Q: What does ωB97M-V//ωB97X-D3(BJ) give for the gas-phase dissociation WOBr4 → WOBr3 + Br (remark: not checked against measurements)?
A: The bond dissociation energy at 0 K is 1.86 eV.

Q: What does transition-state theory on rev-vdW-DF2//r2SCAN+rVV10 give for the reaction O-H* + GaMe3 → O-GaMe2* + CH4 (first ligand exchange) on hydroxylated rutile SnO₂(110) with 4.7 terminal OH and 4.7 bridging OH per nm² (periodic surface cell, 1.29 nm²) (remark: r2SCAN+rVV10 missed its lab check on barriers; a higher saddle may lie on the way; sensitive to the slab's thickness)?
A: The log10 of the rate of crossing the barrier in s⁻¹ (from the gas at 1 Torr, per free site, 100 °C) is 3.4, the log10 of the rate of crossing the barrier in s⁻¹ (from the gas at 1 Torr, per free site, 200 °C) is 2.7, the log10 of the rate of crossing the barrier in s⁻¹ (from the gas at 1 Torr, per free site, 300 °C) is 2.2, the log10 of the rate of crossing the barrier in s⁻¹ (from the gas at 1 Torr, per free site, 400 °C) is 1.9, the log10 of the rate constant of crossing the barrier in s⁻¹ (from the adsorbed state, 100 °C) is 8.5 and the log10 of the rate constant of crossing the barrier in s⁻¹ (from the adsorbed state, 200 °C) is 9.3.